DFT results

crystal	system	functional	remark	result
reaction Rh(acac)(CO)2* → Rh(CH3C(O)CHC(CH2)O)(CO)2* + H* on Rh(211) precovered with 11.2 H per nm²	1.78 nm² cell, acac: acetylacetonate	harmonic transition-state theory on r²SCAN+rVV10//rev-vdW-DF2	the same calculation in rev-vdW-DF2 missed its lab check on clean surfaces' barriers; the barrier may be too high, as the path starts above the reactants' lowest state; the slab's lower magnetic state isn't used; may be too fast, as any rise to the separated fragments isn't counted	log10 of the forward rate constant in s⁻¹ (200 °C) 5.2; log10 of the forward rate constant in s⁻¹ (300 °C) 6.4; log10 of the forward rate constant in s⁻¹ (400 °C) 7.3; log10 of the reaction probability per collision from the gas (300 °C, if the layer doesn't block it) 0.0
Al(CH3)3* → Al(CH3)2* + CH3* on Mo(321) with 7.2 CH3/nm² preadsorbed	1.11 nm² cell	harmonic transition-state theory on optB88-vdW//rev-vdW-DF2	the same calculation in rev-vdW-DF2 missed its lab check on clean surfaces' barriers; it may split as it lands; the saddle has no imaginary mode on a rigid slab; the layer rearranges into a higher form than its reference, and a lower one may exist; the search may have missed a lower arrangement of the layer; may be too fast, as any rise to the separated fragments isn't counted	log10 of the forward rate constant in s⁻¹ (200 °C) -1.3; log10 of the forward rate constant in s⁻¹ (300 °C) 0.6; log10 of the forward rate constant in s⁻¹ (400 °C) 1.9
H2(ads) → 2 H(ads) on Ir(111) covered with 7.8 NH nm⁻²	1.03 nm² cell	harmonic transition-state theory on rev-vdW-DF2	this method missed its lab check on clean surfaces' barriers; the layer rearranges into a lower form than its reference; the layer has a lower arrangement that the search missed; the barrier may be too high, as the path starts above the reactants' lowest state; counts from the reactant's rearranged layer; the top may be too high, as its layer is in a higher form than the reactant's; the saddle is mainly another motion than the bond's breaking	log10 of the forward rate constant in s⁻¹ (200 °C) 6.1; log10 of the forward rate constant in s⁻¹ (300 °C) 7.2; log10 of the forward rate constant in s⁻¹ (400 °C) 8.0